compound  space group  theory  ΔEf [eV/atom]  measured
AgScSeS  #160  DFT (r2SCAN)  -1.4  -
CaV2O6  C2/m  DFT (r2SCAN)  -2.8  formation enthalpy -2329.3 kJ/mol, or -2.6824 eV/atom (single crystal, 298 K)
CaIrB  #64  DFT (r2SCAN)  -0.6  -
Bi2MgMnO6  #14  r2SCAN+U  -1.9  -
Si2Te  #63  optB86b-vdW  0.0  -
Cu2ZnIn2S5  #20  DFT (r2SCAN)  -0.7  -
MgCd2S3  #36  r2SCANh  -1.1  -
LaV3O9  P21/m  HSE06+D3  -2.6  -
BiMg2VO6  #63  r2SCAN+rVV10  -2.5  -
Ag2GeTeS2  Cmc21  HSE06+D3  -0.2  -
Ba2GdO4  I4/mmm  DFT (r2SCAN)  -2.9  -
AgZn2AlTe4  #121  r2SCAN+rVV10  -0.5  -